Calculated properties

| Crystal | Symmetry | Theory | Result |
|---|---|---|---|
| Sc4CoAs | Pnma | r2SCAN | magnitude of the As quadrupole coupling constant 16.2 MHz; highest-frequency As NQR line 8.93 MHz |
| BaMg2O3 | Immm | r2SCAN | G 68.2 GPa; E 171 GPa; transverse contraction ratio 0.26; volumetric mass density 4.90 g cm⁻³; bulk modulus B 116 GPa; universal anisotropic index 0.79 |